First-principles data

We ran HSE06 ΔSCF on an Al atom (bonded to 1 F at 1.76 Å and 4 O at 1.78 to 2.03 Å; bonded to the added F; 0.7 Å into the amorphous Al2O3 from the interface) at an O vacancy with added H and F (charge +2; 0.6 Å into the amorphous InGaZnO4 from the interface) in a stack of bilayer of a-Al<sub>2</sub>O<sub>3</sub> on top of a-InGaZnO<sub>4</sub> (remark: atoms' shifts narrowly missed their lab check; one small model of the interface; includes a wider rearrangement of the stack; an unsure alignment; the frozen core made Al's shifts 12% off in test molecules) and found that its E<sub>B</sub>(Al 2p, with defect) − E<sub>B</sub>(Al 2p, same atom without defect) is 1.12 eV.

When the reaction Si-O + HCl → Si-Cl + H-O of one molecule with one Si-O bond in Hf<sub>2</sub>Si<sub>2</sub>O<sub>5</sub>N<sub>2</sub> (amorphous) (for one 1.61 Å Si–O bond selected for low transition-state energy, attacked Si coordinated by 3 O and 1 N, leaving O by 2 Si, Si–O–Si angle 176°) is calculated with rev-vdW-DF2 on r²SCAN+rVV10 geometries (remark: barely checked against measurements; a learned potential made the glass; probably about 0.2 eV too low, to judge by coupled cluster on molecules; the search is unsure in glasses with a metal; includes the molecule's move from another atom, where it may react more easily; the attacked bond doesn't fully break; a higher saddle may lie on the way), the activation energy relative to the molecule's lowest-energy state next to the bond is 0.69 eV.

We ran r²SCAN molecular dynamics on the recoil ejection of O from the surface of fluorinated monoclinic HfO2(-111), with 18.3 F per nm² (kick along the outward normal to the O atom, which has 4 O-Hf bonds to the surface and lies 2.94 Å below the highest atom, 1.31 nm² cell at 0 K, one trajectory after a recoil of 18.95 eV) and found that its O restoring force (t = 48.35 fs) is 1.08 eV/Å, its O restoring force (t = 66.13 fs) is 0.56 eV/Å, its O restoring force (t = 89.08 fs) is 0.16 eV/Å, its O restoring force (t = 115.1 fs) is 0.05 eV/Å and its O restoring force (t = 142.24 fs) is 0.02 eV/Å.

We ran transition-state theory on RPBE//r²SCAN+rVV10 on the reaction O-Si(OEt)3* + H2O → O-Si(OH)(OEt)2* + EtOH (co-reactant's ligand exchange; following O-H* + Si(OEt)4 → O-Si(OEt)3* + EtOH; the grafted Si is bonded to one O of the surface) on α-cristobalite SiO<sub>2</sub>(101) with single silanols (one OH per surface Si) at 4.9 per nm² (cell cross-section 1.63 nm² parallel to the surface) (remark: r2SCAN+rVV10 missed its lab check on barriers; a higher saddle may lie on the way) and found that its log10 of the rate in s⁻¹ per unoccupied site for gas-phase reactant at 1 Torr crossing the barrier at 100 °C is -16.0, its log10 of the rate in s⁻¹ per unoccupied site for gas-phase reactant at 1 Torr crossing the barrier at 200 °C is -12.5, its log10 of the rate in s⁻¹ per unoccupied site for gas-phase reactant at 1 Torr crossing the barrier at 300 °C is -10.2, its log10 of the rate in s⁻¹ per unoccupied site for gas-phase reactant at 1 Torr crossing the barrier at 400 °C is -8.6, its log10 of the rate constant in s⁻¹ from the adsorbed state at 100 °C is -9.2 and its log10 of the rate constant in s⁻¹ from the adsorbed state at 200 °C is -4.9.